Simulation summary

| Compound | Symmetry | Functional | Result |
|---|---|---|---|
| HfTiSi | No. 189 | DFT (r2SCAN) | formation energy from the elements -0.80 eV per atom |
| Hf₂GaC | No. 63 | DFT-PBEsol | average volume per atom 15.9 Å³ per atom |